First-principles data

r²SCAN+rVV10 run on polar orthorhombic (Pca21) HfO2 with Ga on 9.38% of the cation sites and V on 9.38% of the cation sites, fully relaxed Hf26Ga3V3O64 supercell, one special quasi-random structure finished: density = 9.521 g/cm3, effective polar phonon frequency = 259 cm-1
r²SCAN+rVV10 run on Ca-doped, O-deficient tetragonal ZrO2 (P42/nmc) with Ca on 6.25% of cation sites and compensating vacancies on 3.12% of O sites, on a (111) polar-phase template at 0% epitaxial strain, in its own energetically favored orientation, one Zr30Ca2O62 quasirandom configuration finished: density = 5.845 g/cm3, effective polar phonon frequency = 217 cm-1
PBEsol run on TiSi2 (space group Fddd), randomly placed Zr atoms on Ti sites, 11.9 per 100 lattice sites, or 36% of the Ti sites finished: density = 4.50 g/cm3, (V − V_perfect)/V_perfect at equal number of lattice sites (uncertainty ≥ 0.5 pp) = 6.6 %
rev-vdW-DF2 run on solid Co(C12H12) (C12H12 has SMILES c1c[cH-]c(CCc2ccc[cH-]2)c1), P-3c1 phase, molecular solid, 18 formula units in each primitive cell finished: density = 1.654 g/cm3, lattice constant a = 24.607 Å, lattice constant c = 7.414 Å